DFT results

Compound; Symmetry; Method; Shear modulus [GPa]; Young's modulus [GPa]; Poisson ratio; Density [g/cm³]; Hydrostatic bulk modulus [GPa]; Universal anisotropy index
C16H30Al2N2O2; P-1, #2; r²SCAN+rVV10; 6.1; 15.6; 0.28; 1.27; 11.4; 1.5
SrLa2In3; P4/mmm, #123; r2SCAN; 20.3; 52.6; 0.29; 6.17; 42.3; 2.3
LaIn2Ge2; P-3m1, #164; r2SCAN; 22.9; 60.8; 0.33; 6.53; 59.4; 2.3
BaSrSi; Pnma; r2SCAN; 16.8; 42.3; 0.26; 3.87; 29.0; 0.17
CuSn2Sb3; Cc; r²SCAN+rVV10; 23.9; 62.0; 0.30; 5.90; 51.8; 0.52
HfTi2Ga; Cmcm, #63; r2SCAN; 52.8; 138; 0.31; 7.93; 119; 3.9
Ti2ZnAl3; Cmmm; r2SCAN; 87.3; 210; 0.20; 4.33; 117; 0.26
Ta5Nb4Pd; P4/mmm, #123; r2SCAN; 52.5; 144; 0.38; 13; 194; 0.10
La12ScAl3; P4/mmm; r2SCAN; 21.0; 52.9; 0.26; 5.86; 36.7; 0.25
Ti4SnN2Se; P-6m2; r2SCAN; 96.8; 241; 0.25; 6.26; 159; 0.02
MgPt6Ga; P4/mmm; r2SCAN; 85.4; 227; 0.33; 17.5; 223; 0.42
Mg2Pt9Ge; P4/mmm; r2SCAN; 78.1; 209; 0.34; 17.1; 214; 0.41